First-principles data

Ga4Ir2La3 in No. 12 was studied in r2SCAN, where its states at the Fermi level equals 0.62 per eV per atom.